First-principles data

Compound  Symmetry  Case  Theory  Remark  Isotropic ¹¹⁵In hyperfine coupling a [MHz]  Axial ¹¹⁵In hyperfine coupling b (A∥ = a + 2b) [MHz]
bixbyite In2O3  Ia-3  N on O's site next to N on O's site, charge +3, spin 1/2, about C1 symmetry, nucleus: In with 4 O at 2.06 to 2.12 Å and 2 N at 2.34 to 2.40 Å, 2.4 Å from the atom with the most spin  PBEsol on HSE06 geometries  the isotropic part lacks core polarization  -5.82  5.68